First-principles data

bare In0.5Ga0.5As(110) slab, etch step *AsH + HCl(g) → Cl (on 1 In) + *AsH-H (HCl splitting its H-Cl bond; once the site has reacted with 1 HCl), 1.46 nm² cell
functional: r2SCAN+rVV10
remark: the alloy is an ordered stand-in; charges from the smooth valence density
Bader charge of the reacting As atom at the transition state: -0.25 e
Bader charge of the reacting Ga atom at the transition state: 0.94 e
Bader charge of the reacting Cl atom at the transition state: -0.49 e
Bader charge of the reacting H atom at the transition state: 0.17 e